Computed values

DFT (LDA) predicts that sphalerite-structure AlN:(Ca,V) with 16.7 at.% Ca and 8.33 at.% V relative to all cations (zero external stress, random alloy modelled by one Al36Ca8V4N48 SQS) (remark: not checked against measurements; a structure has almost no gap, so the k-mesh may be too coarse) has an energy relative to the wurtzite phase of 106.0 meV per formula unit.
DFT (LDA) gives rock salt Al0.83Sc0.17N with Y on 12.5% of the cation sites (stress-free, one quasi-random Al34Sc8Y6N48 cell) (remark: the same calculation in r2SCAN+rVV10 missed its lab check) an energy relative to the wurtzite phase of 127.8 meV per formula unit.
r2SCAN+rVV10 predicts that Ca-Ta co-doped h-BN-like AlN (25% Ca, 12.5% Ta of cation sites), constrained to be planar (zero external stress, random alloy modelled by one Al30Ca12Ta6N48 SQS) (remark: not checked against measurements) has an energy relative to the wurtzite phase of 157.5 meV per formula unit.
r2SCAN+rVV10 predicts that Sb-doped rocksalt GaN with 4.17% of the cation sites substituted (zero external stress, random alloy modelled by one Ga46Sb2N48 SQS) (remark: this method missed its lab check; an electronic state is unsure; a structure has almost no gap, so the k-mesh may be too coarse) has an energy relative to the wurtzite phase of 840.6 meV per formula unit.
r2SCAN+rVV10 predicts that sphalerite-structure GaN:(Zn,Zr) with 25 at.% Zn and 25 at.% Zr relative to all cations (zero external stress, random alloy modelled by one Ga24Zn12Zr12N48 SQS) (remark: not checked against measurements) has an energy relative to the wurtzite phase of 39.9 meV per formula unit.
r2SCAN+rVV10 gives layered hexagonal (held flat) GaN with Ca on 25% of the cation sites and Si on 25% of the cation sites (stress-free, one quasi-random Ga24Ca12Si12N48 cell) (remark: not checked against measurements) an energy relative to the wurtzite phase of 359.4 meV per formula unit.
r2SCAN+rVV10 gives layered hexagonal Ga0.75Sc0.25N alloyed with La (16.7% of the cation sublattice), flat layers imposed (zero external stress, random alloy modelled by one Ga28Sc12La8N48 SQS) (remark: not checked against measurements) an energy relative to the wurtzite phase of 216.2 meV per formula unit.
DFT-r2SCAN predicts that sphalerite-structure GaN:(Zn,Zr) with 4.17 at.% Zn and 4.17 at.% Zr relative to all cations (zero external stress, random alloy modelled by one Ga44Zn2Zr2N48 SQS) (remark: not checked against measurements) has an energy relative to the wurtzite phase of 25.7 meV per formula unit.